r²SCAN gives Fe₉Te₈ (space group No. 99) a cell volume per atom of 24 Å3/atom. r²SCAN gives zirconium monogermanide (ZrGe) (space group No. 225) a cell volume per atom of 20 Å3/atom.